Calculated properties

Rh(CH₂CHCH₂)(CO)₂ + SiH₄ → RhH(CH₂CHCH₂)(SiH₃)(CO)₂ (gas phase, oxidative addition)
functional: ωB97X-D3(BJ)
Hirshfeld charge of Rh in the first reactant: 0.16 e
Si–H bond length (reacting bond, second reactant): 1.48 Å
Mayer's bond order for the reacting silicon-hydrogen bond in the second-listed reactant: 0.96
charge on the silicon centre in the second reactant by Hirshfeld partitioning: 0.29 e

gas-phase oxidative addition Rh(C2H4)2(acac) + N2H4 → Rh(C2H4)2(acac)(NH2)2, acac: acetylacetonate
functional: ωB97X-D3(BJ)
Hirshfeld charge of Rh in the first reactant: 0.36 e
d(N–N) of the reacting bond in the second reactant: 1.42 Å
Mayer bond order of the reacting N–N bond in the second reactant: 1.08
Hirshfeld atomic charge of N at the reaction center in reactant 2: -0.23 e